{"compound": "GaSe/In2Te3 heterobilayer with polar α-In2Se3-type In2Te3", "system": "2×2 on √3×√3 cells, rotated by 30°, the polar layer strained to fit, the polar layer's dipole towards GaSe, which lies on its fourfold side", "method": "HSE06 on r2SCAN+rVV10 geometries", "remark": "not checked against measurements", "conduction band offset (GaSe's edge minus the polar layer's) [eV]": 0.379, "conduction band edge of GaSe relative to the vacuum below the polar layer [eV]": -4.373}